layered perovskite Sr2RuO4 in I4/mmm by r2SCAN (remark: has imaginary modes) => most negative vibrational frequency of the lattice -124 cm⁻¹
CaCuGe2O6 in C2/c by r2SCAN (remark: has imaginary modes) => most negative vibrational frequency of the lattice -55 cm⁻¹, maximum phonon frequency 866 cm⁻¹, frequency of the highest longitudinal optical (LO) mode at the Γ point 861 cm⁻¹